Computed values

r2SCAN+rVV10 run on triclinic AlSnO2 (#1) finished: ΔH_f = -2.42 eV/atom
DFT-r2SCAN run on tetragonal Cu4WO5 (#129) finished: ΔH_f = -1.08 eV/atom
r2SCAN+U run on orthorhombic SrLa2MnO6 (#63) finished: ΔH_f = -3.11 eV/atom
r2SCAN+U run on monoclinic Na2CrCl4 (#14) finished: ΔH_f = -1.77 eV/atom
DFT-r2SCAN run on hexagonal lithium borocarbide (#187) finished: ΔH_f = -0.43 eV/atom
r2SCAN+rVV10 run on triclinic IrP2O5 (#1) finished: ΔH_f = -1.80 eV/atom
r2SCAN+rVV10 run on tetragonal La4NiSb5 (#115) finished: ΔH_f = -1.24 eV/atom
r2SCAN+rVV10 run on orthorhombic cobalt diselenide finished: ΔH_f = -0.36 eV/atom; vs measured: CoSe2 (phase not stated): formation enthalpy = -105.5 kJ/mol (298 K)
DFT-r2SCAN run on monoclinic PdSi6 (#12) finished: ΔH_f = -0.09 eV/atom
DFT-r2SCAN run on orthorhombic ScMnSi2 (#59) finished: ΔH_f = -0.50 eV/atom
DFT-r2SCAN run on monoclinic InAlO (#14) finished: ΔH_f = -1.76 eV/atom
DFT-r2SCAN run on Bi4Ni6O19 (I23) finished: ΔH_f = -0.99 eV/atom
r2SCAN+rVV10 run on monoclinic Rh2WO7 (#7) finished: ΔH_f = -1.49 eV/atom
DFT-r2SCAN run on orthorhombic MgTa (#67) finished: ΔH_f = 0.05 eV/atom
r2SCAN+U run on orthorhombic MgZnGa2O5 (#33), non-spin-polarized finished: ΔH_f = -2.19 eV/atom
DFT-r2SCAN run on tetragonal Mn5Ir2Ga (#115) finished: ΔH_f = -0.42 eV/atom
r2SCAN+rVV10 run on tetragonal Bi4O5S (#123) finished: ΔH_f = -0.99 eV/atom
DFT-r2SCAN run on Nb3V2Ge (P1) finished: ΔH_f = -0.22 eV/atom
r2SCAN+rVV10 run on triclinic PtRh2Se5 (#2), non-spin-polarized finished: ΔH_f = -0.40 eV/atom
r2SCAN+rVV10 run on MoO2F2 (Pmn21), no spin finished: ΔH_f = -2.39 eV/atom; vs measured: MoO2F2 (phase not stated): formation enthalpy = -1200 kJ/mol (298 K)
DFT-r2SCAN run on monoclinic K2Ba3Fe8Co2As10 (#12) finished: ΔH_f = -0.56 eV/atom
DFT-r2SCAN run on triclinic Ga2TiO2 (#2) finished: ΔH_f = -1.93 eV/atom
DFT-r2SCAN run on monoclinic Rb2SrBeH6 (#4) finished: ΔH_f = -0.42 eV/atom
DFT-r2SCAN run on monoclinic SrNi4Si (#12) finished: ΔH_f = -0.20 eV/atom